When a complex of oxygen-site carbon and a missing oxygen atom (C_O–V_O) in HfZrO4 [Pc, monoclinic] (polar orthorhombic phase, Hf and Zr in alternate (001) planes, charge +1, spin 1/2, on the O site with 2 Hf and 2 Zr at a mean 2.19 Å and the O site with 2 Hf and 2 Zr at a mean 2.19 Å, about C1 symmetry, nucleus: Zr with 6 O at 2.06 to 2.37 Å and 1 C at 2.45 Å, 2.45 Å from the atom with the most spin) is calculated with DD-PBE0 on HSE06 geometries (remark: this charge is never the stable one; the isotropic part lacks core polarization), the ⁹¹Zr dipolar hyperfine term T (A∥ = a_iso + 2T) is -7.92 MHz.
When oxygen-site carbon (C_O) in monoclinic ZrO2 (charge +2, spin 1, on the O site with 3 Zr at a mean 2.09 Å, about C1 symmetry, nucleus: Zr with 6 O at 2.03 to 2.32 Å and 1 C at 2.44 Å, 2.44 Å from the atom with the most spin) is calculated with r²SCAN on HSE06 geometries (remark: this charge is never the stable one; the ground state is unsure; the isotropic part lacks core polarization; in a test radical the isotropic part was over 25% off the all-electron value), the ⁹¹Zr dipolar hyperfine term T (A∥ = a_iso + 2T) is -5.15 MHz.
We ran DD-PBE0 on HSE06 geometries on hafnium-site zirconium (Zr_Hf) in monoclinic HfO2 [P21/c, monoclinic] (charge -1, spin 1/2, about C1 symmetry, nucleus: Zr with 7 O at 2.11 to 2.30 Å, part of the defect and with the most spin) (remark: hardly checked against measurements for such a metal; the orbital term is left out, and may be large; the isotropic part lacks core polarization) and found that its ⁹¹Zr dipolar hyperfine term T (A∥ = a_iso + 2T) is -13.3 MHz.
When N on O's site in ZrSiO4 [I41/amd] (charge 0, spin 1/2, about Cs symmetry, nucleus: Zr with 7 O at 2.12 to 2.30 Å and 1 N at 2.19 Å, 2.19 Å from the atom with the most spin) is calculated with PBEsol on HSE06 geometries (remark: the isotropic part lacks core polarization), the ⁹¹Zr dipolar hyperfine term T (A∥ = a_iso + 2T) is -0.88 MHz.